interstitial hydrogen in amorphous gallium zinc oxide (Ga:Zn = 1:2), q = -1, d(H–Zn) = 1.68 Å, 1.70 Å, d$_{min}$(H···O) = 2.45 Å
functional: DFT (r2SCAN)
remark: a learned potential made the glass; this method's wavenumbers just missed their lab check
highest hydrogen mode frequency, harmonic: 1402 cm⁻¹
Bader net charge on hydrogen: -0.43 e